Simulation summary

crystal	space group	theory	formation energy [eV per atom]
NaB15	Imma, orthorhombic	optB86b-vdW	-0.1